When Ga vacancy near the pseudomorphic Al₀.₂₅Ga₀.₇₅N/GaN(0001) interface (1.6 Å into the GaN from interface 2 (N-face (0001̄) GaN against Al₀.₂₅Ga₀.₇₅N), site bonded to 4 N) is calculated with HSE06 (remark: one site in one model; this method missed its lab check), the vertical CTL from q = -2 to q = -3 with respect to the GaN VBM is 2.93 eV, the Franck-Condon shift in the final state of the -2 → -3 charge transition is 0.70 eV, the vertical CTL from q = -3 to q = -2 with respect to the GaN VBM is 1.67 eV, the Franck-Condon shift in the final state of the -3 → -2 charge transition is 0.55 eV and the mass-weighted displacement ΔQ between charge states -2 and -3 is 1.8 amu^½ Å.
When a Ga vacancy near the SiO₂/GaN interface, polar faces (6.0 Å deep in GaN from interface 1, the Ga-polar (0001) face of GaN in contact with SiO₂, 4-fold N coordinated) is calculated with HSE06 (remark: one site in one model; the defect moves or rebonds away from this site; not converged with the cell's size; an unsure charge correction; this method missed its lab check; includes rebonding), the vertical CTL from q = +4 to q = +3 with respect to the GaN VBM is 1.35 eV, the Franck-Condon shift in the final state of the +4 → +3 charge transition is 1.06 eV, the vertical CTL from q = +3 to q = +4 with respect to the GaN VBM is -0.66 eV, the Franck-Condon shift in the final state of the +3 → +4 charge transition is 0.96 eV and the mass-weighted displacement ΔQ between charge states +4 and +3 is 2.2 amu^½ Å.
When N-vacancy defect near the interface between Si₃N₄ and GaN(11̄00) (layer: amorphous Si₃N₄, distance from interface 2: 3.5 Å, bonded atoms: 3 Si) is calculated with HSE06 (remark: one site in one model; one charge is only metastable; this method missed its lab check; includes rebonding), the vertical CTL from q = 0 to q = +1 with respect to the GaN VBM is 1.70 eV, the Franck-Condon shift in the final state of the 0 → +1 charge transition is 1.88 eV and the mass-weighted displacement ΔQ between charge states +1 and 0 is 10.6 amu^½ Å.